amorphous InGaZnO4, O atom (bonded to 1 Ga and 2 Zn; to 1 In, 1 Ga and 2 Zn without the defect; 2.25 Å from the defect) at interstitial H (charge -1; as a hydroxyl; nearest metals Zn at 2.4 Å, Ga at 2.6 Å, In at 2.6 Å, In at 2.9 Å and Zn at 3.2 Å) by r²SCAN (remark: not checked against measurements; a learned potential made the glass; it may ionize in a larger cell; metals trap two of the electrons, and in HSE06 such forms are almost never as stable as charge +1; includes a lasting rearrangement of the glass; without the cell's charged background, about 0.2 eV higher per unit of positive charge; with the core hole its sign may differ) → initial-state O 1s binding-energy shift (relative to its element's mean in the defect-free film) -0.33 eV, initial-state O 1s binding-energy shift (relative to the same atom without the defect) -0.45 eV